DFT results

Li adatom on a free-standing 1H-WS$_2$ monolayer containing a single top-layer S vacancy (adsorption from the upper side, relaxed) was studied in r²SCAN+rVV10, where its shortest Li-S distance equals 2.69 Å.